DFT results

Within r²SCAN, MnRh4Ga3 (No. 47) is found to have a 450 nm reflectance of 47 %, a 550 nm reflectance of 47 %, a 633 nm reflectance of 49 % and a 650 nm reflectance of 49 %.
Y4Pd12Si (Im-3m) was studied in r²SCAN, where its Y-site V_zz equals -0.59 ×10²¹ V/m², its yttrium electric field gradient (EFG) asymmetry parameter equals 0.00 and its Si-site V_zz equals 0.00 ×10²¹ V/m².
Within r²SCAN, Ag8Sn3 (No. 12) is found to have an ε_1 at 633 nm of -16 and an absorptive part ε_2 of the complex permittivity for 633 nm light of 17.
YNi2Al5 (I4/mmm) was studied in r²SCAN, where its ρλ along the worst axis equals 18.6 ×10⁻¹⁶ Ω m².